First-principles data

* C12H8N2O6S in Pmn21: r2SCAN+rVV10 energy offset between the first and second valence bands 0.00 eV
* orthorhombic K$_4$EuSi$_3$O$_9$ in Ama2: r²SCAN local magnetic moment on Eu 6.71 Bohr magnetons
* tetragonal titanium palladium silicide (Ti$_4$PdSi) in P4/mcc: r²SCAN reflectance at 450 nm 50 %, reflectance at 550 nm 50 %, reflectance at 633 nm 56 %, reflectance at 650 nm 57 %
* orthorhombic intermetallic Ba$_3$Sr$_3$Au$_4$ in Amm2: r²SCAN worst-axis ρ$_{0λ}$ 39.9 ×10⁻¹⁶ Ω m²